DFT results

An ordered monolayer of the thiol C6H5F9S (R-SH → RS* + ½ H2, R = 1H,1H,2H,2H-perfluorohexyl) on Al(111) (clean surface) (2.42 molecules/nm², 1 per cell) was studied in r2SCAN+rVV10 on rev-vdW-DF2 geometries (remark: this kind of calculation missed its lab check; such changes were mostly too negative; a thicker slab binds a little more weakly), where its WF shift vs. uncoated substrate equals -0.63 eV.
Within PBEsol at r2SCAN's lattice, interstitial B in BN (space group F-43m) (charge -1, Cs but nearly C2v symmetry, local vibrational mode: the 3rd highest of 3) is found to have a mode frequency (harmonic) of 1460 1/cm.
Within r2SCAN + T-matrix and Boltzmann transport, an Y(Ga) center in GaSb (gallium antimonide) (1×10²⁰ cm⁻³ neutral defects, yttrium relaxed off-site into a vacancy–interstitial-like configuration, at 300 K in the relaxation time approximation) (remark: this method missed its lab check) is found to have a frequency below which phonons carry 50% of the heat of 0.77 THz and a phonon mean free path ℓ at which the normalised accumulated κ is 50% of 410 nm.
a near-interface O interstitial at Al2O3 on GaN(0001) (0.2 Å into the amorphous Al2O3 from interface 2, the N face, (000-1), of GaN against Al2O3, bonded to 3 Al at charge 0, bonded to 4 Al at charge -2) was studied in DFT-HSE06 (remark: one site in one model; its depth differs with its charge), where its total spin magnetisation in charge state -2 equals 0.00 μB, its distance from the O atom to its nearest bonded neighbor, Al, in the -2 charge state equals 1.940 Å and its partial charge of the oxygen atom from intrinsic atomic orbitals, charge state -2 equals -0.88 e.
A C atom (bonded to 3 H and Al; one of 2 alike) of intact adsorbed AlHMe2 on (2×1)-reconstructed Si(100) surface with each dimer atom capped by one Cl (surface concentration Γ = 0.85 nm⁻²) was studied in r2SCAN ΔSCF on r2SCAN+rVV10 geometries (remark: not checked against measurements; at best metastable, as a reacted form is lower), where its core-level C 1s binding-energy shift (relative to C bonded to 3 H and Al in gaseous AlHMe2) equals -1.54 eV, its initial-state part of the C 1s shift (relative to C bonded to 3 H and Al in gaseous AlHMe2) equals -0.07 eV and its final-state (screening) part of the C 1s shift (relative to C bonded to 3 H and Al in gaseous AlHMe2) equals -1.47 eV.
Within r2SCAN+rVV10, Co/Rh(2 ML)/Ru(0001) (single adatom, pseudomorphic film) (remark: not checked against measurements; the program warned about an electronic state; the slab's magnetism may be an artefact; the added element's arrangement is assumed) is found to have an activation energy for adatom hopping along the easiest direction of 0.174 eV.
Within r2SCAN+rVV10, the etch step (*Ge)(*GeH)2GeH + HF(g) + H2O(g) → (*GeH)2GeHF + *GeH + H2O(g) (HF breaking the Ge-Ge back bond, with H2O as the proton's relay) on Ge(110), with one H on each top Ge atom (1.36 nm² cell) is found to have an outward surface dipole change per cell from before to after the step, with any gas-phase product removed of -0.10 e Å.
polar orthorhombic (Pca21) Hf0.5Zr0.5O2 with K on 6.25% of the cation sites and compensating vacancies on 4.69% of the O sites (stress-free, one quasi-random Hf15Zr15K2O61 cell) was studied in r2SCAN+rVV10 (remark: not checked against measurements; a more distorted form of the stress-free polar phase is lower), where its calculated energy gap (counting any defect levels) equals 3.90 eV.
Within RPBE on r2SCAN geometries, vacancy-mediated gold diffusion in Ni3Si (trinickel silicide) (space group Pm-3m) (on the Ni sublattice, in a pair with one Ni vacancy) (remark: not checked against measurements; an upper bound; activation energies built on it missed their lab check) is found to have an Em (3D) of 1.14 eV and a highest transition-state energy among the impurity hops, referenced to the ground-state impurity–vacancy complex of 0.50 eV.
the cleavage of the Si–O bond by H3PO4 in water for the Si(OH)2F-OSiH3 cluster model of SiO2 (no added explicit waters, c(etchant) = 1 mol dm⁻³, via an associative pathway) was studied in ωB97M-V/SMD//B3LYP-D4 (remark: this method missed its lab check; the change with temperature is unreliable), where its ΔG‡ at 80 °C (maximum rise in G from the reactants or any prior minimum) equals 70.1 kJ mol⁻¹, its decadic logarithm of the Eyring–Polanyi rate per bond in s⁻¹ at 80 °C with etchant at 1 mol dm⁻³ equals 2.5, its ΔG‡ at 160 °C (maximum rise in G from the reactants or any prior minimum) equals 85.0 kJ mol⁻¹ and its decadic logarithm of the Eyring–Polanyi rate per bond in s⁻¹ at 160 °C with etchant at 1 mol dm⁻³ equals 2.7.
Zinc hopping between interstitial positions in fluorite calcium fluoride (path: the lowest for long-range travel, charge +2) was studied in DFT-PBEsol (remark: a rival form or path lies close; not checked against measurements), where its ΔVm (> 0 if the migration barrier rises under compression) equals 12.0 Å3, its biaxial strain sensitivity of the activation energy for migration, (001) plane, tension positive, signed minimum over orientations equals -113 meV/%, its maximum ∂Em/∂ε_biax over orientations, (001) plane, tensile strain positive equals -83 meV/%, its (∂Em/∂ε)_min over orientations, uniaxial stress along [110], tension positive equals -48 meV/% and its largest (most positive) strain coefficient of the migration energy among orientations, under uniaxial tension along [110] equals 5 meV/%.
Within HISS, a nearest-neighbor C(Si)–P(Si) pair in 4H-silicon carbide (Si_k–Si_k site pair, M(q = 0) = 1 μ_B, M(q = -1) = 0 μ_B) (remark: one charge is never the lowest (negative U)) is found to have a ΔQ (0/-1) of 1.27 amu^½ Å and a largest atom displacement on changing charge state, 0/-1 of 0.29 Å.
Cu(CF3C(O)CC(CF3)O)(cod) adsorbed on Al/Cu-terminated η2-CuAl(001) (axes b < c < a) (cod: 1,5-cyclooctadiene) was studied in rev-vdW-DF2 (remark: some starts fell apart, so it may be short-lived), where its smallest bond length between Cu of the adsorbate and Al of the surface equals 2.45 Å, its d_min(Cu_ads-Cu_surf) equals 2.50 Å, its smallest bond length between C of the adsorbate and Al of the surface equals 2.08 Å, its smallest bond length between O of the adsorbate and Al of the surface equals 1.81 Å, its r_max(C–C), adsorbate-internal bonds equals 1.55 Å and its d_max(Cu-C) within the adsorbate equals 2.19 Å.
Within r2SCAN+rVV10, DMATMS on bare InAs(110) (adsorbed as the whole molecule, 0.64 per square nanometre) is found to have a surface deformation energy of 0.22 eV, an adsorbate preparation energy of 0.19 eV, an interaction energy of the deformed adsorbate and surface of -1.53 eV and a nonlocal vdW term of the adsorption energy of -0.46 eV.
Within ωB97X-D3(BJ), the protolytic elimination of HBr from SiBr3Cl + HCl to form SiBr2Cl2 in the gas phase is found to have a length of the reacting Si–Br bond in the first reactant of 2.18 Å, a first-reactant Mayer bond order for the Si–Br bond that undergoes reaction of 1.25, a Hirshfeld charge of Si in the first reactant of 0.28 e, an internuclear distance of the reacting H–Cl bond in the second reactant of 1.28 Å and a MBO(H–Cl) for the reacting bond in the second reactant of 0.99.
An O atom (bonded to 2 In and 2 Ga; 3.48 Å from the defect) at an O vacancy holding one H (charge -1; as H on metal; the missing O was bonded to 2 In and 2 Ga; nearest metals In at 1.6 Å, In at 2.0 Å, Ga at 2.2 Å, Ga at 3.0 Å and Ga at 3.3 Å) in In-Ga-O in the amorphous phase (In:Ga at. ratio 2:1) was studied in DFT-r2SCAN (remark: such values missed their lab check; a learned potential made the glass; it may ionize in a larger cell; metals trap two of the electrons, and in HSE06 such forms are almost never as stable as charge +1; includes a lasting rearrangement of the glass), where its electric quadrupole coupling constant C_Q of the O-17 nucleus equals -2.81 MHz and its quadrupole asymmetry parameter η equals 0.42.
An O atom (neighbours Ga at 1.85 Å (which has 4 O), Ga at 1.91 Å (5 O), Ga at 2.00 Å (4 O); 2.62 Å from the defect) at interstitial H (charge -1; as H on metal; nearest metals Ga at 1.6 Å, Ga at 2.5 Å, Ga at 2.9 Å, Ga at 3.0 Å and Ga at 3.2 Å) in Ga-Zn-O in the amorphous phase (Ga:Zn at. ratio 2:1) was studied in HSE06 on r2SCAN geometries (remark: such values missed their lab check; a learned potential made the glass; usually not the lowest form at this charge; the sign means little, as η is near 1), where its electric quadrupole coupling constant C_Q of the O-17 nucleus equals -4.83 MHz and its quadrupole asymmetry parameter η equals 1.
Ru(EtCp)2 adsorbed on bare In0.5Ga0.5As(110) (adsorbed as the whole molecule, 0.51 per square nanometre) was studied in r2SCAN+rVV10 (remark: the alloy is an ordered stand-in), where its shortest C_ads–In_surf bond distance equals 2.70 Å, its largest change in carbon-carbon bond length on adsorption equals 0.021 Å and its largest change in Ru-C bond length on adsorption equals -0.017 Å.
Within r2SCAN ΔSCF on r2SCAN+rVV10 geometries, a C atom (bonded to 3 H and Si; C-Si 1.85 Å) of intact adsorbed SiMe2(NMe2)2 on a-Al2O3 with F coverage of 7.2 nm⁻² (surface concentration Γ = 0.90 nm⁻²) (remark: not checked against measurements; one small patch, and a learned potential made the glass; the surface is metastable, as it has a lower form) is found to have a change in C 1s binding energy from that of C bonded to one Si and 3 H in bis(dimethylamino)dimethylsilane vapour of 1.62 eV, an initial-state C 1s CLS (ref.: C bonded to 3 H and Si in gas-phase BDMADMS) of 2.36 eV and a C 1s ΔEB, final-state part (ref. C bonded to 3 H and 1 Si in SiMe2(NMe2)2 gas) of -0.74 eV.
Within DFT-PBEsol, the antipolar Pbca phase of Hf0.5Zr0.5O2 with 3.12% of the cations replaced by Al, another 3.12% by Gd and 1.56% of the O atoms removed for charge compensation (zero pressure, one Hf15Zr15AlGdO63 SQS) (remark: not checked against measurements; 4f levels left out) is found to have a calculated energy gap (counting any defect levels) of 3.83 eV.
IrCl* on Al/Ir-terminated IrAl(110) precovered with 4.9 I*/nm² (in-plane cell area 1.02 nm²) was studied in rev-vdW-DF2, where its adsorbate net charge from Bader charge analysis equals -1.24 e, its adsorbate-induced work function change equals 0.09 eV and its ω_max of the adsorbate (harmonic) equals 303 1/cm.
Within r2SCAN with HSE06 band edges, a Pt(Al) center in ordered In0.125Al0.875N (space group Cm) (ordered-alloy cell, site 2a, N coordination number 4, mean distance to these N atoms 1.91 Å, with elemental reference states as the atomic chemical potentials) (remark: not checked against measurements) is found to have a formation energy with the Fermi level at midgap of 7.43 eV and a defect charge state q (EF at midgap) of 0.00 e.
the aqueous cleavage of the Si-N bond of Si(NH2)2(OH)-NHSiH3 (a cluster model of silicon nitride) by water (4 further explicit waters, in pure water, associative path) was studied in ωB97M-V/C-PCM//B3LYP-D4 (remark: this method missed its lab check; the change with temperature is unreliable; ωB97M-V's Si-N barriers are far below those from measured etch rates), where its log10 of the pseudo-first-order Eyring rate constant per bond in s⁻¹ at 80 °C in pure water equals 0.7 and its log10 of the pseudo-first-order Eyring rate constant per bond in s⁻¹ at 160 °C in pure water equals 1.1.
The etch step (*O)3Si(NH2) + HF(g) → (*O)3SiF + NH3(g) (HF replacing NH2) on α-cristobalite SiO2(101) with 4.9 NH2 per nm² (1.63 nm² cell) was studied in transition-state theory on rev-vdW-DF2//r2SCAN+rVV10 (remark: r2SCAN+rVV10 missed its lab check on barriers; the surface is metastable, as it has a lower form), where its decadic logarithm of the barrier-crossing frequency per vacant site in s⁻¹ from the gas at 1 Torr and 250 °C equals -0.1, its decadic logarithm of the barrier-crossing frequency per vacant site in s⁻¹ from the gas at 1 Torr and 600 °C equals 0.8, its log₁₀ of the surface reaction rate constant k (s⁻¹) from the adsorbed state at 25 °C equals -2.0, its log₁₀ of the surface reaction rate constant k (s⁻¹) from the adsorbed state at 250 °C equals 4.1 and its log₁₀ of the surface reaction rate constant k (s⁻¹) from the adsorbed state at 600 °C equals 7.4.
Within LAK on r2SCAN geometries, an O atom (bonded to 1 In and 3 Zn; 3.07 Å from the defect) at an O vacancy (charge +2; the missing O was bonded to 1 In and 2 Zn; nearest metals In at 2.1 Å, Zn at 2.3 Å, Zn at 2.4 Å, Zn at 3.1 Å and Zn at 3.1 Å) in In-Zn-O in the amorphous phase (In:Zn at. ratio 1:5) (remark: such values missed their lab check; a learned potential made the glass) is found to have an electric quadrupole coupling constant C_Q of the O-17 nucleus of 3.94 MHz.
A nearest-neighbor O(P)–V(Ga) pair in GaP (gallium phosphide) (charge -1, spin 1/2, about C1 symmetry, nucleus: Ga with 4 P at 2.34 to 2.38 Å, 2.34 Å from the atom with the most spin) was studied in PBEsol on HSE06 geometries, where its Voronoi spin population of the atom equals 0.008 electrons.
Within r2SCAN+rVV10, the band of the bend of OH bonded to two Zn (the highest in wavenumber of 3 such; one mode per cell) at the reacting site before the step O-MoO2Cl* + H2O → O-MoO2(OH)* + HCl (earlier: MoO2Cl2 binds at O-H and loses Cl as HCl) on a-InGaZnO4 with 6.9 surface OH sites per nm² (in-plane cell area of 1.2 nm²) (remark: not checked against measurements; one small patch, and a learned potential made the glass) is found to have an out-of-plane IR intensity per cell of 0.8 km/mol.
Within DFT-HSE06, diffusion of the O self-interstitial along the (-101) twin boundary in monoclinic HfO2 (charge state -2) (remark: the same calculation in r2SCAN missed its lab check; no finite-size charge correction; may depend on the cell's width) is found to have an energy barrier to migration along [010] of 1.73 eV and an excess migration barrier over bulk for the easiest direction of 0.88 eV.
Within PBEsol on r2SCAN geometries, Fe migration by the interstitial mechanism in Ti5Si3 (space group P63/mcm) (remark: not checked against measurements) is found to have an activation energy for migration in the [001] direction of 0.34 eV, an Em (3D) of 2.14 eV and a solution energy at the highest saddle point, relative to bulk Fe of 1.15 eV.
Within DFT-r2SCAN, a Zn atom (bonded to 4 O; 3.40 Å from the defect) at an O vacancy holding one H (charge +1; as H on metal; the missing O was bonded to 1 Ga and 2 Zn; nearest metals Ga at 1.8 Å, Zn at 2.1 Å, Zn at 2.8 Å, Zn at 3.2 Å and Zn at 3.3 Å) in amorphous In-Ga-Zn oxide (In:Ga:Zn = 1:1:4) (remark: such values missed their lab check; a learned potential made the glass; the sign means little, as η is near 1) is found to have a zinc-67 quadrupolar coupling C_Q of -17.1 MHz and a quadrupole asymmetry parameter η of 0.90.
the aqueous cleavage of the Si-O bond of the silicon oxynitride cluster model Si(NH2)2(OH)-OSiH3 by HF with HCl (microsolvated by 3 additional H2O, c(preassociated etchant) = 1 mol/L, associative path) was studied in ωB97M-V/C-PCM//B3LYP-D4 (remark: this method missed its lab check), where its ΔG of the reactant complex vs. separated reactants (25 °C) equals -30.4 kJ mol⁻¹, its ΔG at 25 °C from the separated reactants to the first transition state (Si–F bond formation with hydrogen transfer) equals -17.8 kJ mol⁻¹, its G_rel of the 1st intermediate (adduct, T = 25 °C, referenced to separated reactants) equals -63.4 kJ mol⁻¹, its Gibbs free energy of the second intermediate (adduct) relative to the separated reactants at 25 °C equals -51.9 kJ mol⁻¹, its Gibbs energy ΔG of transition state 3 (involving 3 hydrogen transfers) at 25 °C referenced to the reactants at infinite separation equals -48.4 kJ mol⁻¹ and its Gibbs energy ΔG at 25 °C of the third intermediate (an adduct) referenced to infinitely separated reactants equals -114.1 kJ mol⁻¹.
CO adsorbed on fluorinated MgO(111) with 13.1 bridging F per nm² (adsorbed as the whole molecule, 1.09 per square nanometre) was studied in r2SCAN+rVV10, where its Q_Bader(adsorbate), net equals 0.00 e and its vacuum energy level shift on adsorption equals 0.00 eV.